First-principles data

Within r2SCANh, AlB4N5 (I-4m2) is found to have a calculated energy gap of 4.6 eV.
B2NP (Pmn21) was studied in PBEsol, where its atomic volume equals 9 A^3/atom.
V3Ag4 (P6/mmm) was studied in PBEsol, where its calculated energy gap equals 0.0 eV.
Within PET-OMat-S (machine-learned potential), AuAg4 (I4/m) is found to have an atomic volume of 18 A^3/atom.
Rb2NbMnF6 (Fm-3m) was studied in MACE-MPA-0 (machine-learned potential), where its Voigt–Reuss–Hill shear modulus equals 19.59 GPa, its VRH-averaged elastic modulus E equals 53.91 GPa, its c11 equals 107.6 GPa, its c12 equals 54.76 GPa, its c44 equals 16.01 GPa and its Poisson's ratio (Voigt–Reuss–Hill average) equals 0.376.
FrKBr2 (R-3m) was studied in PET-MAD-S 1.6 (machine-learned potential), where its min. optical phonon freq. at Γ (imag. as negative) equals 31.80 cm⁻¹.
Ag2PbBr4 (C2/m) (+0.75% biaxial strain in the (010) plane) was studied in HSE06 (remark: doubtful: the k-points may have missed a band edge, or a crossing of bands), where its calculated energy gap equals 3.5 eV.
Sr3Cu2Mg2P4 (P-3m1) was studied in HSE06, where its bulk elastic modulus equals 63 GPa.
Within GW (G0W0 from r2SCAN), bct elemental silicon (I4/mmm) (under 6 GPa pressure) is found to have a calculated energy gap of 0.6 eV. In the lab, Si (crystalline, Fd-3m) at ambient pressure shows a band gap of 1.1 eV.
Within r2SCANh, NiC2N2SeS (Cm) is found to have a calculated energy gap of 2.1 eV.
Within HSE06, Fe3Si (Fm-3m) (-2.4% uniaxial strain along [001], other dimensions held) (remark: doubtful) is found to have a min. optical phonon freq. at Γ (imag. as negative) of 234.3 cm⁻¹.
Within rigid-ion Morse (force field), magnesium monoxide (MgO) (P42/mnm) (under uniaxial strain of -0.5% in the [110] direction) is found to have a strain energy of 0.079 meV per atom and a uniaxial stress σ (positive in tension) of -0.396 GPa.
Ba2CdBi2 (Cmc21) was studied in MACE-MPA-0 (machine-learned potential), where its atomic volume equals 41 A^3/atom.
Zn4S3Se (I4/mmm) was studied in PET-MAD-S 1.6 (machine-learned potential), where its formation enthalpy equals -0.7 eV per atom.
Within r2SCAN, Cd4PbSTe4 (R3m) is found to have a formation enthalpy of -0.5 eV per atom.
boron monoselenide (BSe) (Fmm2) was studied in HSE06 (remark: doubtful: it includes the strain energy of another functional's geometry), where its energy per atom referenced to the R-3m structure equals 15.16 meV per atom.
PdRu7Si4 (I-42m) (fixed PdPt7Si4 cell) was studied in PET-OMat-S (machine-learned potential), where its min. optical phonon freq. at Γ (imag. as negative) equals 98.48 cm⁻¹.
CaY2Al9 (R-3m) was studied in HSE06, where its D(E) averaged from about 0.4 eV below to about 0.4 eV above E_F equals 0.392 states/eV per atom.
AlHBr (Immm) (fixed TlHBr cell) was studied in GAM (remark: without LO-TO splitting), where its highest Γ-point phonon frequency equals 4411 cm⁻¹.
Ta2NbTiN4 (Pmm2) was studied in r2SCAN, where its atomic volume equals 11 A^3/atom.
Within vdW-DF2, Ta4Au (I4/m) is found to have an atomic volume of 19 A^3/atom.
Within PBEsol, CuScSi2O6 (R32) (remark: doubtful) is found to have a harmonic average of the effective mass of holes over crystal directions of 3.546 m_e.
Within sX-LDA, indium metal (In) (Cmcm) (remark: doubtful: it includes the strain energy of another functional's geometry) is found to have an energy per atom referenced to the I4/mmm structure of 9.26 meV per atom.
BaPbS2 (Pm) was studied in PET-OMAD-S (machine-learned potential), where its bulk elastic modulus equals 37 GPa.
Within r2SCAN, PbSn2ZnS4 (Cm) is found to have a low-frequency dielectric constant of 22.
GaBP2 (P-4m2) (+1.2% biaxial strain in the (110) plane) was studied in PET-OMat-S (machine-learned potential), where its atomic volume equals 16 A^3/atom.
RbBC (P63/mmc) was studied in PBEsol, where its bulk elastic modulus equals 122 GPa.
MgCu2GeSe3Te (Cm) (fixed MgCu2SiSe3Te cell) was studied in HSEsol+SOC, where its calculated energy gap equals 1.1 eV.
YScIn2N4 (P4/mmm) (+2.4% (001) biaxial strain) was studied in r2SCAN, where its strain along the (001) plane normal equals -1.720 %.
Rb2K3AgO2Te (Pmm2) was studied in r2SCAN, where its calculated energy gap equals 1.7 eV.
Within r2SCAN, Y3CuS6 (P-1) is found to have a mass density of 3.908 g/cm³, a mean distance to the closest neighbouring atom of 2.496 Å, an a-axis lattice constant of 4.135 Å, a lattice parameter b of 6.621 Å, a length of lattice vector c of 8.355 Å and a mean distance between the S site and its first-shell neighbors of 2.586 Å.
Within PBEsol0+SOC, ordered Cd0.5Zn0.5Se0.25Te0.75 (R3m) is found to have a calculated min. direct gap of 1.327 eV.